Computed values

amorphous HfO2 with 6.7 OH per 100 Å² of surface, reaction O-H* + Hf(NMe2)4 → O-Hf(NMe2)3* + HNMe2 (Hf(NMe2)4 = tetrakis(dimethylamido)hafnium) at a full inhibitor layer of isopropanol (bound by iPrOH + OH* → C3H7O* + H2O; 5.0 per nm²), 1.19 nm² cell, gas at 10 Pa by transition-state theory on r2SCAN+rVV10 (remark: not checked against measurements; from a constrained structure, not a true saddle; one patch of a glass that a learned potential made; the final products' energy is unknown; with estimated vibrations) => log10 of the site-normalized net reaction rate in s⁻¹ at 150 °C, with competing channels neglected -47.3, log10 of the site-normalized net reaction rate in s⁻¹ at 250 °C, with competing channels neglected -39.3, log10 of the site-normalized net reaction rate in s⁻¹ at 350 °C, with competing channels neglected -33.9
TiN(111):NH (one NH in each N site of the next layer to grow), reaction N-H* + Hf(NEtMe)4 → N-Hf(NEtMe)3* + HNEtMe (Hf(NEtMe)4 = tetrakis(ethylmethylamido)hafnium), 1.47 nm² cell by optB88-vdW//r2SCAN+rVV10 (remark: not checked against measurements) => energy of the separated products relative to the separated reactants -1.51 eV